Computed values

| Formula | Space group | Functional | Remark | Result |
|---|---|---|---|---|
| Bi2AuF12 | P-1 | r²SCAN+rVV10 shifted to the HSE06 gap | - | calculated onset energy in excess of the band gap E$_{g}$ 0.19 eV; direct optical absorption onset E$_{onset}$ at 10 μm⁻¹ 2.31 eV; α$_{dir}$(589 nm) 0.032 per μm; photovoltaic efficiency limit of a 0.5 μm film from direct optical transitions 15.9 % |
| orthorhombic C$_{8}$H$_{3}$F$_{2}$NO | #19 | r²SCAN+rVV10 | - | mean atomic volume 11 Å3/atom |
| monoclinic Cs2Cr2USe6 | No. 12 | r²SCAN+rVV10 | - | density of states effective mass for electrons 2.8 m0; effective density of states in the conduction band at 300 K 1.2e+20 cm⁻³; energy of the next same-spin conduction band above the lowest conduction band 0.17 eV; hole effective mass 6.0 m0; density-of-states mass m$_{d}$* for holes 5.2 m0; N$_{v}$ at 300 K 3e+20 cm⁻³ |
| TaNbGaB | P-3m1 | r2SCAN meta-GGA | - | electric field gradient V$_{zz}$ at Ta 9.03 ×10²¹ V/m²; asymmetry parameter of the electric field gradient at Ta 0.00; magnitude of e²qQ/h at the Ta site 692 MHz; frequency of the uppermost Ta NQR line 148 MHz; electric field gradient V$_{zz}$ at Nb 3.84 ×10²¹ V/m²; asymmetry parameter of the electric field gradient at Nb 0.00 |
| FeCoGa2 | P4/mmm | r2SCAN meta-GGA | - | unscreened Drude plasma energy 3.16 eV; energy of the lowest plasmon mode 18.99 eV; LSPR quality factor −ε′/ε″ (λ = 633 nm) 0.05; solar absorptance α$_{s}$ (opaque) 47 %; daylight transmission at 10 nm thickness 35 %; width of the photon-energy range with hyperbolic dispersion 0.00 eV |
| triclinic C$_{14}$H$_{20}$O$_{4}$ | #2 | r²SCAN+rVV10 | - | B$_{0}$ 17 GPa |
| hexagonal ErCuSn | #194 | r2SCAN meta-GGA | 4f levels left out | calculated E$_{gap}$ with SO coupling 0.00 eV |
| tetragonal CoTaWO$_{6}$ | #102 | r2SCAN meta-GGA | - | mean atomic spin moment of cobalt including its induced spin density 2.87 μ_B; mean atomic spin moment of tungsten including its induced spin density 0.87 μ_B |
| rhombohedral K$_{8}$PaO$_{6}$ | #148 | r²SCAN+rVV10 | - | real part of the dielectric function at 633 nm 2.8; ε$_{2}$ at 633 nm 0.32 |
| orthorhombic BaIn$_{3}$ | #63 | r2SCAN meta-GGA | - | real part of the dielectric function at 633 nm -3.4; ε$_{2}$ at 633 nm 33 |
| monoclinic Sr$_{2}$EuRuO$_{6}$ | #14 | r2SCAN meta-GGA | - | 5d-projected electron count per Eu site in the occupied bands 1.3; normalized first moment of the occupied Eu 5d projected density of states about the VBM -3.07 eV; 4f-projected electron count per Eu site in the occupied bands 6.2; normalized first moment of the occupied Eu 4f projected density of states about the VBM -0.99 eV; 4d-projected electron count per Ru site in the occupied bands 5.5; normalized first moment of the occupied Ru 4d projected density of states about the VBM -4.19 eV |
| Ba9Pb3N2 | P-3m1 | r2SCAN meta-GGA | - | absorption cross section per particle volume (C$_{abs}$/V) for a small sphere immersed in water, 400 to 700 nm 16 μm²/μm³; absorption cross section per particle volume (C$_{abs}$/V) for a small sphere immersed in water, 700 to 1350 nm 4.5 μm²/μm³ |